{"formula": "Al4P3As(11-20) surface", "sg": "R3m", "case": "9.8 Å film", "xc": "PBE+D3", "ionization energy [eV]": 5.72}
{"formula": "SnS2", "sg": "I-42d", "case": "(110) surface, 15.2 Å film", "observed": "SnS2 (P-3m1): ionisation energy 6.44 eV (single crystal, 300 K, slight surface contamination, possible band bending, XPS)", "xc": "PBE", "ionization energy [eV]": 6.57}
{"formula": "Mo3Se2STe3", "case": "sheet", "xc": "PBEsol", "remark": "doubtful", "ionization energy [eV]": 5.34}
{"formula": "Al2Ga3P5(11-20) surface", "sg": "R3m", "case": "7.7 Å film", "xc": "r2SCAN", "ionization energy [eV]": 5.77}
{"formula": "sodium bismuth sulfide(11-20) surface", "sg": "R-3m", "case": "16.3 Å film", "xc": "r2SCAN", "ionization energy [eV]": 4.99}
{"formula": "GaInSe2", "sg": "R3m", "case": "nanosheet, 2 layers", "xc": "PBE0@PBE", "remark": "doubtful", "ionization energy [eV]": 6.45}
{"formula": "GeSi3(0 0 1) surface", "sg": "Cmcm", "case": "7.8 Å film, hydrogen-capped", "xc": "PBE", "ionization energy [eV]": 4.70}
{"formula": "Al4GaP5(1 0 0) surface", "sg": "I-4", "case": "13.1 Å film", "xc": "HSE06@PBE", "ionization energy [eV]": 5.98}
{"formula": "hafnium germanate(1 0 0) surface", "sg": "Cmmm", "case": "13.1 Å film", "xc": "optB86b-vdW", "ionization energy [eV]": 8.08}
{"formula": "wurtzite-derived magnesium germanium nitride(1 0 0) surface", "case": "5.5 Å film", "xc": "PBEsol", "ionization energy [eV]": 4.98}
{"formula": "low cristobalite (silicon dioxide)", "case": "(1 0 0)-oriented surface, 7.6 Å film", "observed": "SiO2 (amorphous): ionisation energy 9.4 eV", "xc": "PBE+D3", "ionization energy [eV]": 8.01}
{"formula": "HfO2", "sg": "Pbca", "case": "(001) surface, 15.3 Å film", "xc": "PBE", "ionization energy [eV]": 7.25}
{"formula": "Pb3Br4Cl2", "case": "nanosheet", "xc": "HSE06", "ionization energy [eV]": 7.76}
{"formula": "HgCd2S2Te(11-20) surface", "sg": "P3m1", "case": "8.6 Å film", "xc": "PW91", "ionization energy [eV]": 5.48}
{"formula": "sodium bismuth fluoride(11-20) surface", "sg": "R-3m", "case": "8.0 Å film", "xc": "PBE", "ionization energy [eV]": 6.40}
{"formula": "InB2P3", "sg": "Imm2", "case": "(100) surface, 6.8 Å film", "xc": "LDA", "ionization energy [eV]": 5.40}
{"formula": "gallium(III) arsenide", "case": "thin (110)-oriented layer, about 8 Å thick, with Sb for the outermost As", "xc": "HSE06@PBE", "ionization energy [eV]": 4.72}
{"formula": "Zn5S4Te(1 0 0) surface", "sg": "I-4m2", "case": "4.0 Å film", "xc": "PBE", "ionization energy [eV]": 5.09}
{"formula": "Zn3HgCdS5(11-20) surface", "sg": "R3m", "case": "3.9 Å film", "xc": "rev-vdW-DF2", "ionization energy [eV]": 5.97}
{"formula": "Mg2SrCO", "case": "thin (11-20)-oriented layer, about 8 Å thick (on the ordered crystal's own axes), with Pb for the outermost Sr", "xc": "PBE+rVV10L", "ionization energy [eV]": 3.93}
{"formula": "AlGaP2(1 0 0) surface", "sg": "P-4m2", "case": "5.8 Å film", "xc": "PBE", "ionization energy [eV]": 5.56}
{"formula": "Nb2SeS3Br4", "sg": "Cm", "case": "nanosheet, 2 layers", "xc": "r²SCAN+D3(BJ)", "ionization energy [eV]": 5.77}
{"formula": "Pb2STe", "sg": "R-3m", "case": "(11-20) surface, 8.7 Å film", "xc": "PBEsol", "ionization energy [eV]": 4.71}
{"formula": "rhombohedral lanthanum gallate(11-20) surface", "case": "5.6 Å film", "xc": "PBE", "ionization energy [eV]": 5.78}
{"formula": "cadmium orthostannate(0 1 0) surface", "sg": "Pbam", "case": "10.0 Å film", "xc": "PBE", "ionization energy [eV]": 5.85}
{"formula": "hafnium titanate(0 0 1) surface", "sg": "C2/m", "case": "12.9 Å film", "xc": "PBEsol", "ionization energy [eV]": 6.76}
{"formula": "Mg2CaSb2(0001) surface", "sg": "P-3m1", "case": "7.6 Å film", "xc": "HSE06@PBE", "ionization energy [eV]": 4.37}
{"formula": "Zn2Mg3O5(1 0 0) surface", "sg": "C2/m", "case": "12.9 Å film", "xc": "HSE06+D4", "ionization energy [eV]": 5.40}
{"formula": "Si3H", "sg": "P-3m1", "case": "sheet, 1 layer", "xc": "r2SCAN", "ionization energy [eV]": 4.78}
{"formula": "alpha-Ga2O3", "sg": "R-3c", "case": "(0001) surface, 4.5 Å film", "xc": "PBE", "ionization energy [eV]": 6.17}
{"formula": "AlInN2(11-20) surface", "sg": "P3m1", "case": "6.7 Å film", "xc": "HSE06@PBE", "ionization energy [eV]": 6.17}
{"formula": "In3PSb2", "sg": "Imm2", "case": "(010) surface, 13.4 Å film", "xc": "PBEsol", "ionization energy [eV]": 4.57}